Compound; Space group; System; Theory; Remark; Result; observed
scandium-doped Hf0.5Zr0.5O2 in the polar Pca2_1 phase, Sc on 12.5% of cation sites with compensating V_O on 3.12% of O sites; -; (001) film at -2% biaxial strain, one quasi-random Hf14Zr14Sc4O62 cell; r²SCAN; "not checked against measurements; the polar phase is strongly distorted"; "a lattice parameter 5.130 Å; b-axis lattice constant 4.953 Å; c lattice parameter 5.155 Å"; -
perovskite SrTiO3 with 1 Sc and 1 Ta both substituting for Ti per 8 formula units; -; lowest arrangement found, stress-free, space group P1, pseudocubic axes a ≤ b ≤ c; PBEsol; "not checked against measurements; functionals give different space groups"; "unit cell parameter a 3.923 Å; b-axis length 3.924 Å; unit cell parameter c 3.929 Å; V/f.u. 60.50 Å^3; mean octahedron–anion–octahedron bond angle 167.5 degrees; maximum angular distortion of the unit cell from 90° 0.2 degrees"; -
indium-doped ZrO2 in the polar Pca2_1 phase, In on 6.25% of cation sites with compensating V_O on 1.56% of O sites; -; (111) film at -2% biaxial strain, one quasi-random Zr30In2O63 cell; LDA; not checked against measurements; "a lattice parameter 5.175 Å; b-axis lattice constant 4.991 Å; c lattice parameter 5.020 Å"; -
Pca2₁ HfO2; -; (111) film at -1% biaxial strain; PBEsol; not checked against measurements; "a lattice parameter 5.205 Å; b-axis lattice constant 4.999 Å; c lattice parameter 5.025 Å"; -
tetragonal LiPd2Tl; #139; -; RPBE; -; "unit-cell parameter a 4.239 Å; unit-cell parameter c 7.664 Å"; a = 4.137, c = 7.318 Å (ternary variant of Al3Ti type)
wz-AlN with a cation-site Sc concentration of 41.7%; -; (0001) film at -2% biaxial strain, one quasi-random Al28Sc20N48 cell; LDA; not checked against measurements; "a lattice parameter 3.236 Å; c lattice parameter 5.024 Å"; -
Y3Ge4; Cmcm; axes a < b < c; r²SCAN; -; "unit-cell parameter a 4.078 Å; cell length b 10.669 Å; unit-cell parameter c 14.259 Å"; -
wurtzite AlN co-doped with Ca (16.7% of cation sites) and Ti (16.7% of cation sites); -; stress-free, one quasi-random Al32Ca8Ti8N48 cell; r2SCAN+rVV10; not checked against measurements; "a lattice parameter 3.250 Å; c lattice parameter 5.098 Å"; -
wurtzite AlN with Ca on 16.7% of the cation sites and Hf on 16.7% of the cation sites; -; (0001) film at -1% biaxial strain, one quasi-random Al32Ca8Hf8N48 cell; r2SCAN+rVV10; not checked against measurements; "a lattice parameter 3.265 Å; c lattice parameter 5.193 Å"; -
strontium-doped HfO2 in the polar Pca2_1 phase, Sr on 3.12% of cation sites with compensating V_O on 1.56% of O sites; -; (001) film at +3% biaxial strain, one quasi-random Hf31SrO63 cell; r2SCAN+rVV10; not checked against measurements; "a lattice parameter 5.401 Å; b-axis lattice constant 5.173 Å; c lattice parameter 4.990 Å"; -
Hf0.5Zr0.5O2:(In,Ta) in the polar Pca2₁ phase, on 12.5% and 12.5% of cation sites respectively; -; stress-free, one quasi-random Hf12Zr12In4Ta4O64 cell; HSE06; not checked against measurements; "a lattice parameter 5.268 Å; b-axis lattice constant 5.030 Å; c lattice parameter 5.073 Å"; -
Pca21-phase HfO2 with yttrium on 6.25% of its cation sites, 1.56% of its O sites vacant to compensate and a further 1.56% vacant without compensation; -; stress-free, one quasi-random Hf30Y2O62 cell; PBEsol; not checked against measurements; "a lattice parameter 5.237 Å; b-axis lattice constant 5.029 Å; c lattice parameter 5.064 Å"; -
rocksalt MgO/CaO (110) superlattice; -; 3 and 1 cation planes in turn, stress-free, space group Pmmm, pseudocubic axes a ≤ b; LDA; not checked against measurements; "unit cell parameter a 4.306 Å; b-axis length 4.306 Å; unit cell parameter c 4.367 Å; V/f.u. 20.24 Å^3; maximum angular distortion of the unit cell from 90° 0.5 degrees"; -
wurtzite GaN with Ca on 12.5% of the cation sites and compensating vacancies on 4.17% of the N sites; -; stress-free, one quasi-random Ga42Ca6N46 cell; LDA; not checked against measurements; "a lattice parameter 3.223 Å; c lattice parameter 5.167 Å"; -
yttrium-doped Hf0.5Zr0.5O2 in the polar Pca2_1 phase, Y on 6.25% of cation sites with compensating V_O on 1.56% of O sites; -; (001) film at -2% biaxial strain, one quasi-random Hf15Zr15Y2O63 cell; LDA; not checked against measurements; "a lattice parameter 5.103 Å; b-axis lattice constant 4.912 Å; c lattice parameter 5.117 Å"; -
wz-Al0.83Sc0.17N with a cation-site Ga concentration of 33.3%; -; stress-free, one quasi-random Al24Ga16Sc8N48 cell; PBEsol; -; "a lattice parameter 3.203 Å; c lattice parameter 5.095 Å"; -
orthorhombic Ca2MgPd2; #71; -; r²SCAN; -; "unit-cell parameter a 4.3127 Å; cell length b 5.9054 Å; unit-cell parameter c 8.886 Å"; -
gallium-doped Hf0.5Zr0.5O2 in the polar Pca2_1 phase, Ga on 6.25% of cation sites with compensating V_O on 1.56% of O sites; -; (111) film at +2% biaxial strain, one quasi-random Hf15Zr15Ga2O63 cell; LDA; not checked against measurements; "a lattice parameter 5.234 Å; b-axis lattice constant 5.016 Å; c lattice parameter 5.037 Å"; -
layered hexagonal AlN alloyed with In (8.33% of the cation sublattice), flat layers imposed; -; clamped to the wurtzite phase's (0001) plane at -2% biaxial strain, one quasi-random Al44In4N48 cell; LDA; not checked against measurements; "a lattice parameter 3.059 Å; c lattice parameter 4.601 Å"; -
fluorite-type PtGa2; #225; -; PBEsol; -; unit-cell parameter a 5.9211 Å; a = 5.911 Å (fluorite)
cubic PtAg3; #221; -; r²SCAN; -; unit-cell parameter a 4.0523 Å; -
h-BN-like Zn0.67Mg0.33O with 2.08% Ge and 2.08% compensating vacancies on the cation sublattice, constrained to be planar; -; stress-free, one quasi-random Zn30Mg16GeO48 cell; LDA; not checked against measurements; "a lattice parameter 3.404 Å; c lattice parameter 4.295 Å"; -
wz-ZnO with a cation-site Mg concentration of 33.3%; -; (0001) film at -2% biaxial strain, one quasi-random Zn32Mg16O48 cell; r2SCAN+rVV10; not checked against measurements; "a lattice parameter 3.174 Å; c lattice parameter 5.266 Å"; -
layered hexagonal AlN alloyed with Ga (50% of the cation sublattice), flat layers imposed; -; stress-free, one quasi-random Al24Ga24N48 cell; r²SCAN; -; "a lattice parameter 3.297 Å; c lattice parameter 4.435 Å"; -
zinc blende Al0.75Sc0.25N with Gd on 12.5% of the cation sites; -; stress-free, one quasi-random Al30Sc12Gd6N48 cell; r²SCAN; not checked against measurements; a lattice parameter 4.610 Å; -
anatase polymorph of TiO2 with 1 O-site vacancy and substitution of 2 Ti by Al per 16 formula units; -; lowest arrangement found, stress-free, space group P2/m, the ideal anatase cell's axes a ≤ b; PBEsol; not checked against measurements; "unit cell parameter a 3.718 Å; b-axis length 3.812 Å; unit cell parameter c 9.631 Å; V/f.u. 34.12 Å^3; maximum angular distortion of the unit cell from 90° 1.1 degrees"; -
wz-Al0.67Sc0.33N with a cation-site Ga concentration of 8.33%; -; (0001) film at -3% biaxial strain, one quasi-random Al28Sc16Ga4N48 cell; r²SCAN; not checked against measurements; "a lattice parameter 3.170 Å; c lattice parameter 5.202 Å"; -
wurtzite Ga0.75Sc0.25N with Gd on 4.17% of the cation sites; -; stress-free, one quasi-random Ga34Sc12Gd2N48 cell; LDA; not checked against measurements; "a lattice parameter 3.268 Å; c lattice parameter 5.159 Å"; -
orthorhombic YPdSn; #62; axes b < a < c; r²SCAN; -; "unit-cell parameter a 7.231 Å; cell length b 4.614 Å; unit-cell parameter c 7.936 Å"; -
In-doped zinc-blende AlN (33.3% of cations replaced); -; stress-free, one quasi-random Al32In16N48 cell; r²SCAN; not checked against measurements; a lattice parameter 4.572 Å; -
wurtzite AlN co-doped with Zn (8.33% of cation sites) and Ta (4.17% of cation sites); -; stress-free, one quasi-random Al42Zn4Ta2N48 cell; PBEsol; not checked against measurements; "a lattice parameter 3.139 Å; c lattice parameter 5.017 Å"; -
polar orthorhombic ZrO2 (space group Pca2_1) with 12.5% of the cations replaced by Gd and 6.25% of the anions replaced by F; -; stress-free, one quasi-random Zr28Gd4O60F4 cell; r²SCAN; not checked against measurements; "a lattice parameter 5.323 Å; b-axis lattice constant 5.123 Å; c lattice parameter 5.165 Å"; -